DFT results

According to rev-vdW-DF2, hexagonal ReWS4 in P-6m2 (under 4.5 GPa pressure) has a lattice constant a of 3.117 Å, a lattice constant c of 11.77 Å, a density of 8.356 g/cm³, a mean distance to the nearest neighbour of 2.401 Å, a shortest distance from Re to its first shell of neighbours of 2.400 Å and a longest distance from Re to its first shell of neighbours of 2.400 Å.
At the DFT-PBE level, monoclinic Zn2MgO3 in Cm (+2.4% strain applied along the [100] axis) shows a lattice constant a of 12.22 Å, a lattice constant b of 3.277 Å, a lattice constant c of 7.691 Å, a density of 4.527 g/cm³, a mean distance to the nearest neighbour of 1.997 Å and a shortest distance from Mg to its first shell of neighbours of 1.980 Å.
At the DFT-PBEsol level, monoclinic ZnCd2MgO4 in Pm shows a lattice constant a of 5.276 Å, a lattice constant b of 3.408 Å, a lattice constant c of 6.130 Å, a density of 5.702 g/cm³, a mean distance to the nearest neighbour of 2.023 Å and a β of the conventional cell of 90.04 °.
At the DFT-PBEsol level, orthorhombic CdYRbN2 in P222 ((100) plane strained biaxially by -2.4%) shows a lattice constant a of 5.917 Å, a lattice constant b of 5.973 Å, a lattice constant c of 6.520 Å, a density of 4.537 g/cm³, a mean distance to the nearest neighbour of 2.447 Å and a shortest distance from Cd to its first shell of neighbours of 2.358 Å.
According to DFT-PBE, trigonal AlGaIn2Sb4 in P3m1 has a lattice constant a of 4.531 Å, a lattice constant c of 14.96 Å, a density of 5.078 g/cm³, a mean distance to the nearest neighbour of 2.757 Å, a shortest distance from Al to its first shell of neighbours of 2.706 Å and a longest distance from Al to its first shell of neighbours of 2.748 Å.
According to PBE+D3(BJ), monoclinic PtSnTiSe6 in Cm has a lattice constant a of 18.61 Å, a lattice constant b of 3.711 Å, a lattice constant c of 5.775 Å, a density of 6.957 g/cm³, a mean distance to the nearest neighbour of 2.548 Å and a β of the conventional cell of 90.48 °.
According to DFT-PBE, orthorhombic Sn8AuSb in C222 ((001) plane strained biaxially by +1.5%) has a lattice constant a of 6.768 Å, a lattice constant b of 12.70 Å, a lattice constant c of 6.684 Å, a density of 7.334 g/cm³, a mean distance to the nearest neighbour of 2.963 Å and a shortest distance from Au to its first shell of neighbours of 2.939 Å.
At the DFT-PBEsol level, tetragonal MoW3O12 in P4mm ((001) plane strained biaxially by -1%) shows a lattice constant a of 5.267 Å, a lattice constant c of 7.954 Å, a density of 6.317 g/cm³, a mean distance to the nearest neighbour of 1.816 Å, a shortest distance from W to its first shell of neighbours of 1.747 Å and a longest distance from W to its first shell of neighbours of 1.891 Å.
At the DFT-PBEsol level, trigonal SiGe in P3m1 (under 2 GPa pressure) shows a lattice constant a of 3.901 Å, a lattice constant c of 9.546 Å, a density of 3.988 g/cm³, a mean distance to the nearest neighbour of 2.372 Å, a shortest distance from Ge to its first shell of neighbours of 2.388 Å and a longest distance from Ge to its first shell of neighbours of 2.436 Å.
At the DFT-PBEsol level, cubic GeO2 in Pa-3 (under 12 GPa pressure) shows a lattice constant a of 4.645 Å, a density of 6.934 g/cm³, a mean distance to the nearest neighbour of 1.898 Å, a shortest distance from Ge to its first shell of neighbours of 1.898 Å, a longest distance from Ge to its first shell of neighbours of 1.898 Å and a change in volume of -4.131 %. When GeO2 (α) at ambient pressure is measured, the density is 6.239 g/cm³.
At the r²SCAN+D3(BJ) level, orthorhombic ReNb2WS8 in Pmm2 shows a lattice constant a of 3.225 Å, a lattice constant b of 12.23 Å, a lattice constant c of 5.595 Å, a density of 6.115 g/cm³, a mean distance to the nearest neighbour of 2.408 Å and a shortest distance from W to its first shell of neighbours of 2.402 Å.
According to DFT-PBE, monoclinic Sn2Ni3Mn3 in Pm (+2.4% strain applied along the [100] axis) has a lattice constant a of 5.562 Å, a lattice constant b of 4.336 Å, a lattice constant c of 5.471 Å, a density of 8.376 g/cm³, a mean distance to the nearest neighbour of 2.558 Å and a shortest distance from Mn to its first shell of neighbours of 2.487 Å.
According to DFT-PBEsol, hexagonal NbCrN2 in P-6m2 (without spin polarization) has a lattice constant a of 2.825 Å, a lattice constant c of 5.405 Å, a density of 7.687 g/cm³ and a mean distance to the nearest neighbour of 2.088 Å.
According to PBE+U, rhombohedral RhVO3 in R3c has a lattice constant a of 5.158 Å and a lattice constant c of 14.00 Å.
At the DFT-PBE level, orthorhombic Fe10Er9Ge10 in Immm shows a lattice constant a of 5.382 Å, a lattice constant b of 13.27 Å and a lattice constant c of 14.01 Å.
According to DFT-PBE, rhombohedral SbNi2AlO6 in R3 ((0001) plane strained biaxially by +2%) has a lattice constant a of 5.198 Å, a lattice constant c of 13.43 Å, a density of 5.738 g/cm³, a mean distance to the nearest neighbour of 1.988 Å, a shortest distance from O to its first shell of neighbours of 1.918 Å and a longest distance from O to its first shell of neighbours of 2.128 Å.
According to DFT-PBEsol, orthorhombic CuPt2Fe in Pmmm has a lattice constant a of 3.574 Å, a lattice constant b of 3.873 Å, a lattice constant c of 3.896 Å, a density of 15.69 g/cm³, a mean distance to the nearest neighbour of 2.635 Å and a shortest distance from Fe to its first shell of neighbours of 2.635 Å. When CuPt2Fe (tulameenite, P4/mmm) is measured, the density is 14.9 g/cm³.
According to PBE+D3(BJ), hexagonal VBiS4 in P-6m2 has a lattice constant a of 3.414 Å, a lattice constant c of 11.88 Å, a density of 5.373 g/cm³, a mean distance to the nearest neighbour of 2.567 Å, a shortest distance from S to its first shell of neighbours of 2.421 Å and a longest distance from S to its first shell of neighbours of 2.714 Å.
According to DFT-PBEsol, tetragonal TiNbSr2O6 in P4/mmm ((001) plane strained biaxially by +0.5%) has a lattice constant a of 5.619 Å, a lattice constant c of 3.960 Å, a density of 5.472 g/cm³, a mean distance to the nearest neighbour of 2.144 Å, a shortest distance from Nb to its first shell of neighbours of 1.980 Å and a longest distance from Nb to its first shell of neighbours of 1.995 Å.
At the DFT-PBEsol level, tetragonal SnPbO3 in I4/m shows a lattice constant a of 13.20 Å, a lattice constant c of 3.909 Å, a density of 7.298 g/cm³, a mean distance to the nearest neighbour of 2.041 Å, a shortest distance from Sn to its first shell of neighbours of 1.962 Å and a longest distance from Sn to its first shell of neighbours of 2.181 Å. Experiment gives SnPbO3 (phase not stated) a density of 8.1 g/cm³.
According to DFT-PBE, orthorhombic HfTi3CN3 in Amm2 ((100) plane strained biaxially by +0.75%) has a lattice constant a of 3.073 Å, a lattice constant b of 8.765 Å, a lattice constant c of 6.211 Å, a density of 7.467 g/cm³, a mean distance to the nearest neighbour of 2.155 Å and a shortest distance from N to its first shell of neighbours of 2.160 Å.
According to DFT-PBEsol, cubic SnSiO4 in F-43m (under 2 GPa pressure) has a lattice constant a of 8.094 Å, a density of 2.641 g/cm³, a mean distance to the nearest neighbour of 1.661 Å, a shortest distance from O to its first shell of neighbours of 1.615 Å, a longest distance from O to its first shell of neighbours of 1.615 Å and a change in volume of -1.736 %.
At the DFT-PBEsol level, rhombohedral Al3ScZn2O8 in R-3m shows a lattice constant a of 5.782 Å, a lattice constant c of 14.61 Å, a density of 4.529 g/cm³, a mean distance to the nearest neighbour of 1.943 Å, a shortest distance from Sc to its first shell of neighbours of 2.065 Å and a longest distance from Sc to its first shell of neighbours of 2.065 Å.
At the DFT-PBEsol level, rhombohedral FeRuBi2O6 in R3 ((0001) plane strained biaxially by +2%) shows a lattice constant a of 5.730 Å, a lattice constant c of 12.85 Å, a density of 9.147 g/cm³, a mean distance to the nearest neighbour of 2.089 Å, a shortest distance from Ru to its first shell of neighbours of 2.033 Å and a longest distance from Ru to its first shell of neighbours of 2.035 Å.